Computed values

## Cd₃GeBr₈ (space group R3̄m, #166)
r2SCAN+rVV10 results
4d orbital population per Cd atom (occupied states): 10
barycentre of the filled part of the Cd 4d band referenced to the valence band edge E_v: -7.88 eV
4s orbital population per Ge atom (occupied states): 2.0
barycentre of the filled part of the Ge 4s band referenced to the valence band edge E_v: -6.02 eV
4p orbital population per Ge atom (occupied states): 1.7
4p orbital population per Br atom (occupied states): 5.5

## YNiB4 (space group Pbam)
DFT (r2SCAN) results
4d orbital population per Y atom (occupied states): 2.0
occupied Y 4d band centre relative to E_F: -4.32 eV
3d orbital population per Ni atom (occupied states): 8.6
occupied Ni 3d band centre relative to E_F: -2.80 eV
2p orbital population per B atom (occupied states): 2.5
occupied B 2p band centre relative to E_F: -4.61 eV

## Ca₂PuZrN₄ (space group P2/m, #10)
DFT (r2SCAN) results
6d orbital population per Pu atom (occupied states): 1.7
barycentre of the filled part of the Pu 6d band referenced to the valence band edge E_v: -3.18 eV
5f orbital population per Pu atom (occupied states): 4.9
barycentre of the filled part of the Pu 5f band referenced to the valence band edge E_v: -1.13 eV
4d orbital population per Zr atom (occupied states): 2.1
barycentre of the filled part of the Zr 4d band referenced to the valence band edge E_v: -3.02 eV

## RbLiSiH6 (space group P312)
DFT (r2SCAN) results
4p orbital population per Rb atom (occupied states): 6.0
barycentre of the filled part of the Rb 4p band referenced to the valence band edge E_v: -10.39 eV
3p orbital population per Si atom (occupied states): 2.7
barycentre of the filled part of the Si 3p band referenced to the valence band edge E_v: -3.71 eV
1s orbital population per H atom (occupied states): 1.3
barycentre of the filled part of the H 1s band referenced to the valence band edge E_v: -2.41 eV

## KYCuBr₆ (space group C2, #5)
r2SCAN+U+rVV10 results
3p orbital population per K atom (occupied states): 6.0
barycentre of the filled part of the K 3p band referenced to the valence band edge E_v: -11.96 eV
4d orbital population per Y atom (occupied states): 1.7
3d orbital population per Cu atom (occupied states): 9.4
barycentre of the filled part of the Cu 3d band referenced to the valence band edge E_v: -3.22 eV
4p orbital population per Br atom (occupied states): 5.5

## Mo2Te3Se (space group P-6m2)
r2SCAN+rVV10 results
4d orbital population per Mo atom (occupied states): 5.4
barycentre of the filled part of the Mo 4d band referenced to the valence band edge E_v: -2.46 eV
5s orbital population per Te atom (occupied states): 1.8
barycentre of the filled part of the Te 5s band referenced to the valence band edge E_v: -11.28 eV
5p orbital population per Te atom (occupied states): 4.1
barycentre of the filled part of the Te 5p band referenced to the valence band edge E_v: -3.07 eV

## Sc₅Al₂Bi (space group I4/mcm, #140)
DFT (r2SCAN) results
3d orbital population per Sc atom (occupied states): 1.8
occupied Sc 3d band centre relative to E_F: -1.46 eV
3p orbital population per Al atom (occupied states): 2.7
occupied Al 3p band centre relative to E_F: -1.97 eV
6s orbital population per Bi atom (occupied states): 1.6
occupied Bi 6s band centre relative to E_F: -11.79 eV

## CoNi₆Rh (space group P4/mmm, #123)
DFT (r2SCAN) results
3d orbital population per Co atom (occupied states): 7.7
occupied Co 3d band centre relative to E_F: -3.05 eV
3d orbital population per Ni atom (occupied states): 8.8
occupied Ni 3d band centre relative to E_F: -2.43 eV
4d orbital population per Rh atom (occupied states): 8.4
occupied Rh 4d band centre relative to E_F: -3.07 eV

## Ni₉GaSn₂ (space group P4/mmm, #123)
DFT (r2SCAN) results
5s orbital population per Sn atom (occupied states): 1.5
occupied Sn 5s band centre relative to E_F: -8.50 eV
5p orbital population per Sn atom (occupied states): 2.9
occupied Sn 5p band centre relative to E_F: -4.55 eV

## Mg5AgIn4 (space group P4/mmm)
DFT (r2SCAN) results
4d orbital population per Ag atom (occupied states): 9.9
occupied Ag 4d band centre relative to E_F: -5.53 eV
5s orbital population per In atom (occupied states): 1.4
occupied In 5s band centre relative to E_F: -5.42 eV
5p orbital population per In atom (occupied states): 2.8
occupied In 5p band centre relative to E_F: -3.01 eV

## PrMn₄Al₈ (space group I4/mmm, #139)
DFT (r2SCAN) results
5d orbital population per Pr atom (occupied states): 2.6
occupied Pr 5d band centre relative to E_F: -2.51 eV
3d orbital population per Mn atom (occupied states): 5.8
occupied Mn 3d band centre relative to E_F: -2.45 eV
3p orbital population per Al atom (occupied states): 2.3
occupied Al 3p band centre relative to E_F: -3.54 eV

## SmAuIn (space group P-62m)
DFT (r2SCAN) results
5p orbital population per In atom (occupied states): 2.4
occupied In 5p band centre relative to E_F: -2.63 eV

## CsCeSeF2 (space group Cmcm)
r2SCAN+rVV10 results
4p orbital population per Se atom (occupied states): 4.7
occupied Se 4p band centre relative to E_F: -2.89 eV
2p orbital population per F atom (occupied states): 5.6
occupied F 2p band centre relative to E_F: -5.40 eV

## Ti5Ni2Zn4 (space group Pbam)
DFT (r2SCAN) results
3d orbital population per Ti atom (occupied states): 3.1
occupied Ti 3d band centre relative to E_F: -1.80 eV
3d orbital population per Ni atom (occupied states): 8.8
occupied Ni 3d band centre relative to E_F: -2.85 eV
3d orbital population per Zn atom (occupied states): 9.9
occupied Zn 3d band centre relative to E_F: -7.28 eV

## Y2Pt4Al3 (space group Cmce)
DFT (r2SCAN) results
4d orbital population per Y atom (occupied states): 2.0
occupied Y 4d band centre relative to E_F: -3.04 eV
5d orbital population per Pt atom (occupied states): 9.0
occupied Pt 5d band centre relative to E_F: -3.90 eV
3p orbital population per Al atom (occupied states): 2.2
occupied Al 3p band centre relative to E_F: -3.82 eV

## Ca₃Ni₄Cu₄ (space group I4̄3m, #217)
DFT (r2SCAN) results
3d orbital population per Ni atom (occupied states): 9.0
occupied Ni 3d band centre relative to E_F: -1.53 eV
3d orbital population per Cu atom (occupied states): 9.8
occupied Cu 3d band centre relative to E_F: -2.74 eV

## VCrGa (space group I4mm, #107)
DFT (r2SCAN) results
3d orbital population per V atom (occupied states): 3.9
barycentre of the filled part of the V 3d band referenced to the valence band edge E_v: -1.83 eV
3d orbital population per Cr atom (occupied states): 5.2
barycentre of the filled part of the Cr 3d band referenced to the valence band edge E_v: -2.13 eV
4s orbital population per Ga atom (occupied states): 1.1
barycentre of the filled part of the Ga 4s band referenced to the valence band edge E_v: -7.31 eV

## C₁₉H₁₄F₂O₅ (space group P1̄, #2)
r2SCAN+rVV10 results
2p orbital population per F atom (occupied states): 5.2
barycentre of the filled part of the F 2p band referenced to the valence band edge E_v: -6.53 eV

## V₂Ni₉Sn (space group P4/mmm, #123)
DFT (r2SCAN) results
3d orbital population per V atom (occupied states): 3.9
occupied V 3d band centre relative to E_F: -2.94 eV
3d orbital population per Ni atom (occupied states): 8.9
occupied Ni 3d band centre relative to E_F: -2.42 eV
5s orbital population per Sn atom (occupied states): 1.4
occupied Sn 5s band centre relative to E_F: -8.94 eV

## La₂Pt₄Sn₃Bi (space group P4̄m2, #115)
DFT (r2SCAN) results
5s orbital population per Sn atom (occupied states): 1.4
occupied Sn 5s band centre relative to E_F: -7.89 eV
5p orbital population per Sn atom (occupied states): 2.7
occupied Sn 5p band centre relative to E_F: -3.37 eV
6s orbital population per Bi atom (occupied states): 1.7
occupied Bi 6s band centre relative to E_F: -11.52 eV

## La₂RuPt₃Ge₄ (space group P4̄m2, #115)
DFT (r2SCAN) results
5d orbital population per La atom (occupied states): 2.1
occupied La 5d band centre relative to E_F: -2.92 eV
4f orbital population per La atom (occupied states): 0.2
occupied La 4f band centre relative to E_F: -2.18 eV
4d orbital population per Ru atom (occupied states): 7.4
occupied Ru 4d band centre relative to E_F: -2.33 eV

## PdPtCuSn (space group F-43m)
DFT (r2SCAN) results
4d orbital population per Pd atom (occupied states): 9.4
occupied Pd 4d band centre relative to E_F: -3.34 eV
5d orbital population per Pt atom (occupied states): 9.2
occupied Pt 5d band centre relative to E_F: -3.64 eV
3d orbital population per Cu atom (occupied states): 9.8
occupied Cu 3d band centre relative to E_F: -2.60 eV

## Zr4InGa (space group P4/mcc)
DFT (r2SCAN) results
4d orbital population per Zr atom (occupied states): 3.0
occupied Zr 4d band centre relative to E_F: -1.01 eV
5s orbital population per In atom (occupied states): 1.1
occupied In 5s band centre relative to E_F: -5.92 eV
5p orbital population per In atom (occupied states): 2.5
occupied In 5p band centre relative to E_F: -2.11 eV

## Mn2RhAu (space group Pmmm)
DFT (r2SCAN) results
3d orbital population per Mn atom (occupied states): 5.5
occupied Mn 3d band centre relative to E_F: -3.61 eV
4d orbital population per Rh atom (occupied states): 8.6
occupied Rh 4d band centre relative to E_F: -2.72 eV
5d orbital population per Au atom (occupied states): 9.7
occupied Au 5d band centre relative to E_F: -5.58 eV